Computed values

[r2SCAN molecular dynamics] initially bare α-Al2O3(0001), then modified (O replaced by 2 F: 5.1 per nm²), recoil ejection of AlF from the surface, kick along the outward normal to the group AlF as a whole, which has 2 Al-O and 2 Al-F bonds to the surface and whose Al lies 1.15 Å below the highest atom, 1.37 nm² cell at 0 K (remark: not checked against measurements; may be off, as the trajectory didn't conserve energy well): estimated asymptotic outward kinetic energy of AlF3 for an initial recoil energy of 7.644 eV = 0.07 eV